We ran r2SCAN on an O atom (bonded to 1 In, 1 Ga and 1 Zn; 2.95 Å from the defect) at an O vacancy (charge 0; the missing O was bonded to 1 In, 1 Ga and 1 Zn; nearest metals In at 1.5 Å, Zn at 1.7 Å, Ga at 2.7 Å, Zn at 2.9 Å and Zn at 3.5 Å) in reduced-density amorphous InGaZnO₄ (ρ = 4.75 g cm⁻³) (remark: such values missed their lab check; a learned potential made the glass; includes a lasting rearrangement of the glass) and found that its quadrupole coupling C_Q of ¹⁷O is 3.93 MHz and its field-gradient asymmetry η is 0.42.